Simulation summary

With RPBE on r2SCAN+rVV10 geometries, we obtain for a shorted capacitor of polar (Pca21) Hf0.5Zr0.5O2 (001) between Ir(001) electrodes (8 cation planes thick, ordered alloy, fcc Ir strained to fit the film, abrupt single-domain model, polarization counted from cubic fluorite) (remark: the same calculation in HSE06 missed its lab check; the electrode is strained by up to 7.4%; an electrode reconstructed) an electron barrier (interface that the polarization points away from) of 2.04 eV, an electron barrier (interface that the polarization points toward) of 2.49 eV, a hole barrier (interface that the polarization points away from) of 2.11 eV and a hole barrier (interface that the polarization points toward) of 1.66 eV.
Calculations on gaseous Te(SiMe3)⁺ (triplet, cation of: (trimethylsilyl)tellurium) with r2SCAN-D4//ωB97X-D3(BJ) (remark: the singlet is spin-contaminated, so the true gap is probably about twice this) yield an electronic energy of the singlet relative to the triplet of 0.32 eV.
With optB88-vdW//rev-vdW-DF2, we obtain for BHCl(ads) → BH(ads) + Cl(ads) on the Ru(0001) surface (remark: the same calculation in rev-vdW-DF2 missed its lab check) an activation barrier from the adsorbed reactant of 0.37 eV.
Calculations on an H atom (of a hydroxyl; nearest O at 1.024 and 1.47 Å; its O has Zn at 1.97 Å (which has 4 O), Zn at 2.06 Å (4 O), Zn at 2.46 Å (5 O)) at interstitial H (charge +1; as a hydroxyl; nearest metals Zn at 2.2 Å, Zn at 2.3 Å, In at 2.4 Å, Zn at 2.8 Å and In at 2.9 Å) in indium zinc oxide (amorphous, 1 In per 1 Zn) with HSE06 on r2SCAN geometries (remark: such values missed their lab check, which had only other elements; a learned potential made the glass) yield a quadrupole coupling C_Q of ²H of 0.139 MHz and a field-gradient asymmetry η of 0.05.
With r2SCAN meta-GGA, we obtain for boron at the oxygen position in bixbyite Y2O3 a distance from the B atom to its nearest neighbour, O (charge +5) of 1.48 Å, a displacement of the B atom from the lattice site (charge +5) of 2.36 Å, a distance from the B atom to its nearest neighbour, O (charge +4) of 1.50 Å, a displacement of the B atom from the lattice site (charge +4) of 2.78 Å, a distance from the B atom to its nearest neighbour, O (charge +3) of 1.40 Å and a displacement of the B atom from the lattice site (charge +3) of 2.25 Å.
Calculations on B19 WIr (Pmma) (r2SCAN structure, axes b < a < c) with LAK yield a ballistic conductance per area (across the (001) plane) of 0.760 ×10¹⁵ S/m², a ballistic conductance per area (across the (100) plane) of 0.974 ×10¹⁵ S/m², a ballistic conductance per area (across the (010) plane) of 0.956 ×10¹⁵ S/m², a ballistic conductance per area (across the (110) plane) of 1.01 ×10¹⁵ S/m², a ballistic conductance per area (across the (101) plane) of 0.919 ×10¹⁵ S/m² and a ballistic conductance per area (across the (011) plane) of 0.950 ×10¹⁵ S/m².
Calculations on zirconium at an interstitial site in diamond cubic Si (charge 0, spin 1, about C3v symmetry, nucleus: Zr with 10 Si at 2.48 to 2.83 Å, part of the defect and with the most spin) with PBEsol on HSE06 geometries (remark: hardly checked against measurements for such a metal; the ground state is unsure; not fully relaxed; the orbital term is left out, and may be large; the isotropic part lacks core polarization) yield an axial ⁹¹Zr hyperfine coupling b (A∥ = a + 2b) of 2.24 MHz.
With ωB97M-V//PBE0-D3(BJ), we obtain for the gas-phase reaction CHF3 → CF3 + H a bond dissociation enthalpy at 298 K of 445.8 kJ/mol, a Gibbs energy of reaction at 298 K and 1 bar of 410 kJ/mol, a Gibbs energy of reaction at 500 K and 1 bar of 385 kJ/mol and a Gibbs energy of reaction at 700 K and 1 bar of 359 kJ/mol.
Calculations on CHCO(ads) → CHC(ads) + O(ads) on the Mo(111) surface with r2SCAN+rVV10//rev-vdW-DF2 (remark: the same calculation in rev-vdW-DF2 missed its lab check) yield an activation barrier from the adsorbed reactant of 0.86 eV.
Calculations on an isolated neutral B–Ba atom pair (energetically lowest electronic state obtained) with scalar-relativistic r2SCAN yield an energy of the next electron configuration found above the lowest (0.45 Å apart) of 0.71 eV, an energy of the next electron configuration found above the lowest (0.5 Å apart) of 0.75 eV, an energy of the next electron configuration found above the lowest (1 Å apart) of 0.49 eV, an energy of the next electron configuration found above the lowest (1.1 Å apart) of 0.24 eV, an energy of the next electron configuration found above the lowest (1.2 Å apart) of 0.14 eV and an energy of the next electron configuration found above the lowest (1.3 Å apart) of 0.05 eV.
Calculations on the solution equilibrium [In(H2O)6]^3+ + C6H15NO3 <=> [In(C6H15NO3)(H2O)3]^3+ + 3 H2O with water as the solvent (ligand, in any protonation state: triethanolamine) with ωB97M-V/SMD//B3LYP-D4 with 12 explicit outer waters (remark: this method missed its lab check; the method's mean absolute error on like measurements is 1.8 log units) yield a log10 of the binding constant at 25 °C of 7.4 and a standard Gibbs energy of reaction at 25 °C of -42.0 kJ/mol.
Calculations on an O atom (bonded to 3 In and 1 Zn; 3.14 Å from the defect) at interstitial H (charge -1; as a hydroxyl; nearest metals Zn at 2.4 Å, Zn at 2.5 Å, Zn at 2.7 Å, In at 3.2 Å and Ga at 3.3 Å) in underdense amorphous InGaZnO4 of density 5.53 g/cm³ with LAK on r2SCAN geometries (remark: such values missed their lab check; a learned potential made the glass; it may ionize in a larger cell; metals trap two of the electrons, and in HSE06 such forms are almost never as stable as charge +1; includes a lasting rearrangement of the glass) yield a quadrupole coupling C_Q of ¹⁷O of -2.74 MHz.
Calculations on the homogeneous gas reaction in which Pt(CH3)2(CO)2 oxidatively adds HCl to afford PtH(CH3)2Cl(CO)2 with PW6B95-D3(BJ)//ωB97X-D3(BJ) (remark: the same calculation in ωB97M-V missed its lab check on activation energies) yield an activation enthalpy at 298 K (from separated reactants, singlet path) of 167.2 kJ/mol.
Calculations on the elementary step CNH* → NH* + C* on NbSi2(10-12) with Si termination with harmonic transition-state theory on RPBE//rev-vdW-DF2 (remark: the surface itself rearranges) yield a log10 of the backward rate constant in s⁻¹ (300 °C, per site at unit coverages) of -1.4.
With r2SCAN with a full core hole, we obtain for an O atom (neighbours Zn at 1.90 Å (which has 4 O), Zn at 1.91 Å (4 O), Zn at 1.98 Å (4 O)) in amorphous In-Ga-Zn oxide (In:Ga:Zn = 5:1:6) (defect-free, quenched sample 3, 1 eV broadening, energy scale calibrated to ZnO's measured peak) (remark: such values missed their lab check; a learned potential made the glass) an onset of the O K-edge absorption (where the cross-section reaches 0.25 Mb) of 531.78 eV, a centroid of the O K-edge absorption (over 528 to 548 eV) of 538.30 eV, a peak energy of the O K-edge absorption (1st of 2 peaks) of 535.5 eV and a peak energy of the O K-edge absorption (2nd of 2 peaks) of 544.0 eV.
With r2SCAN + Boltzmann transport with a constant mean free path, we obtain for monoclinic Pb2P3O10 (Cm) (structure optimized with r2SCAN, axes chosen so that b > a > c) (remark: this method missed its lab check; a component's sign depends on the scattering that is assumed; so anisotropic that a polycrystal's value can lie far from the mean) an ordinary weak-field Hall coefficient at 295 K (negative if electron-like) (averaged over directions) of 5.11 ×10⁻¹⁰ m³/C.
With RPBE//rev-vdW-DF2, we obtain for the reaction Ti(CH3CH(CH3)O)3(CH3C(CH3)O)* → Ti(CH3CH(CH3)O)3* + CH3C(CH3)O* on Al-terminated Al3Ti(110) an activation barrier from the adsorbed reactant of 0.92 eV.
With RPBE//r2SCAN+rVV10, we obtain for the removal of one surface atom as Ir(g) on initially bare Ir(111), after adsorbing 5.2 N per nm² (0.76 nm² cell) (remark: not checked against measurements; an upper bound) a removal energy (at the easiest site found, with any ligands taken from the surface) of 7.57 eV.
Calculations on the solution-phase oxidation by HO2⁻ of the Si–Si linkage in SiH(SiH3)F–SiH3 (a cluster mimicking silicon, with water as solvent) (3 extra explicit H2O, [etchant] = 1 M, multistep oxidation pathway) with ωB97M-V/C-PCM//B3LYP-D4 (remark: this method missed its lab check; the change with temperature is unreliable; rough, as its top isn't a saddle) yield a log10 of the Eyring rate per bond in s⁻¹ (80 °C, 1 mol/L of etchant) of 6.3.
With HSE06-D3(BJ)//r2SCAN+rVV10 with a CCSD(T) cluster correction, we obtain for the etch step (*O)SiF3 + CH3F(g) → *OCH3 + SiF4(g) (CH3F breaking the last Si-O back bond; once the site has reacted with 1 HF) on SiO2 (amorphous, F coverage 4.1 nm⁻²) (reaction site: Si, initial bonds to F: 1.56, 1.57 and 1.57 Å, to O: 1.61 Å, bond broken: 1.61 Å, cell area: 1.45 nm²) (remark: r2SCAN+rVV10 missed its lab check on barriers; one patch of a glass that a learned potential made; one site of one small amorphous model; the surface is metastable, as it has a lower form) an activation barrier (from the adsorbed state) of 2.54 eV, a transition-state energy (relative to the separated reactants) of 2.39 eV, a reverse barrier (from the adsorbed products) of 2.83 eV and an overall barrier (largest rise from any state to a later one, desorption included) of 2.54 eV.
Calculations on the reaction NH2OH + Si(OH)2(SiH3)2 → Si(OH)2(ONH2)(SiH3) + SiH4 in aqueous solution (1 molar in pure water, molecules treated as undissociated, explicit solvent omitted) with ωB97M-V/C-PCM//B3LYP-D4 (remark: checked against only a few measurements) yield a Gibbs energy of reaction at 25 °C of -117.5 kJ/mol.
Calculations on the gas-phase reaction [GaI]2 → 2 GaI with a collision-limit estimate on PBE0-D3(BJ) (remark: not checked against measurements) yield a log10 of an upper bound on the high-pressure rate constant in s⁻¹ (200 °C) of 7.7, a log10 of an upper bound on the high-pressure rate constant in s⁻¹ (300 °C) of 9.2 and a log10 of an upper bound on the high-pressure rate constant in s⁻¹ (400 °C) of 10.2.
With r2SCAN on r2SCAN+rVV10 geometries, we obtain for the reaction B-N + H2O → B-OH + H-N of one molecule with one B-N bond in amorphous SiBCN with 8 at.% H (Si28B24N54C8H10 model) (at one representative 1.51 Å bond, attacked B coordinated to 2 N and 1 C, leaving N coordinated to 1 B and 2 Si at 124° and 140° to that bond) (remark: the same calculation in r2SCAN+rVV10 missed its lab check on reaction energies; the glass is a bond-switching model; this glass's gap and easiest reactions may be those of defects) a reaction energy (from the free gas and the empty glass, negative if favourable) of -0.38 eV.
With LAK on r2SCAN geometries, we obtain for an In atom (bonded to 4 O; to 5 O without the defect; 2.27 Å from the defect) at an O vacancy holding one H (charge -1; as H on metal; the missing O was bonded to 1 In and 2 Ga; nearest metals Zn at 1.7 Å, In at 1.8 Å, In at 2.3 Å, In at 2.4 Å and Ga at 3.5 Å) in amorphous multicomponent oxide with In, Ga and Zn cations in a mole ratio of 4:1:1 (remark: such values missed their lab check, which had only other elements; a learned potential made the glass; metals trap two of the electrons, and in HSE06 such forms are almost never as stable as charge +1) a quadrupole coupling C_Q of ¹¹⁵In of 271 MHz.
Calculations on H at the Rh(111)/TaN(0001) coincidence interface with Ta-terminated WC-type TaN (Γ = 1/1.00 atoms/nm², 16:13 interface supercell, twisted by 13.9°, TaN lattice strained 1.5% and 1.5%) with RPBE (remark: not checked against measurements; an idealized interface, with no sites tried inside the TaN) yield a segregation energy from an interstitial site in bulk Rh (negative if bound) (most stable site) of -0.41 eV.
Calculations on polar o-ZrO2 with 18.8% of the cations replaced by Tm and 4.69% of the O sites left vacant as compensation (zero stress, one Zr26Tm6O61 special quasirandom structure (SQS)) with r2SCAN+rVV10 (remark: the polar phase is strongly distorted) yield a mean Born effective charge of Tm of 3.91 e, a mean Born effective charge of Zr of 5.29 e and a mean Born effective charge of O of -2.64 e.
Calculations on Cd on Si's site in 3C-SiC (F-43m) (charge -2, no free-carrier scattering, 1e20 defects/cm³) with r2SCAN + T-matrix and Boltzmann transport (remark: this method missed its lab check on dopants that give free carriers) yield a mean phonon-defect scattering rate from the mass change alone (2 THz) of 0.75 ns⁻¹, a mean phonon-defect scattering rate from the mass change alone (3 THz) of 5.8 ns⁻¹, a mean phonon-defect scattering rate from the mass change alone (4 THz) of 40 ns⁻¹, a mean phonon-defect scattering rate from the mass change alone (6 THz) of 350 ns⁻¹, a mean phonon-defect scattering rate from the mass change alone (8 THz) of 85 ns⁻¹ and a mean phonon-defect scattering rate from the mass change alone (12 THz) of 58 ns⁻¹.
With r2SCAN ΔSCF, we obtain for an added O atom (bonded to 1 Ti at 1.80 Å and 2 Hf at 2.17 to 2.24 Å; 1.8 Å into the amorphous HfO2 from the electrode's outer plane) at interstitial O (1.8 Å into the amorphous HfO2 from the electrode's outer plane) in a stack of amorphous HfO2 between TiN(001) electrodes with 5.2 more O per nm² (remark: atoms' shifts narrowly missed their lab check; one small model of the interface; the stack has a lower, rebuilt form; includes a wider rearrangement of the stack; atoms move off their sites; the shift's zero is unsure by a few tenths of an eV) a core-level O 1s binding-energy shift (relative to the mean line 3 to 5.5 Å from the metal in the amorphous HfO2 without the defect) of -0.23 eV.
With ωB97M-V//r2SCAN+rVV10, we obtain for the reaction O-H* + AlCl3 → O-AlCl2* + HCl (first ligand exchange) on a-HfO2 surface, OH coverage 6.7 nm⁻² (surface cell area 1.19 nm²) (remark: r2SCAN+rVV10 missed its lab check on barriers; a higher saddle may lie on the way; one patch of a glass that a learned potential made) a transition-state energy (relative to the separated reactants) of -1.84 eV and a reverse barrier (from an intermediate) of 0.58 eV.
Calculations on the cleavage of the Si-N bond in Si(NH2)2F-NHSiH3 (a Si3N4 model cluster) by aqueous F⁻ (1 further explicit water, etchant at 1 mol/L, associative path) with r2SCAN-D4/SMD//B3LYP-D4 (remark: this method missed its lab check; with so few waters the separated reactants lie too high, so the etchant seems too reactive; ωB97M-V's Si-N barriers are far below those from measured etch rates) yield a Gibbs energy barrier at 25 °C (largest rise from the reactants or any minimum reached first) of 84.6 kJ/mol and a log10 of the Eyring rate per bond in s⁻¹ (25 °C, 1 mol/L of etchant) of -2.0.
With HISS, we obtain for a substitutional nitrogen impurity (N_O) in amorphous In-Ga-Zn-O of composition In:Ga:Zn = 3:1:1 (site: O, original bonds: O–Zn 1.91 Å, O–Zn 1.94 Å, O–In 2.10 Å) (remark: a learned potential made the glass; not checked against measurements, and a related check on crystals missed; a single hole may be bound too weakly; one site in one model; may include the glass's own relaxation; includes a lasting rearrangement of the glass) a transition level below conduction band (+1/0) of 1.82 eV and a transition level above valence band (+1/0) of 1.30 eV.
With ωB97X-D3(BJ), we obtain for gaseous TiCp(NH2)2⁻ (triplet, anion of: diamido(cyclopentadienyl)titanium) a zero-point energy of 3.554 eV.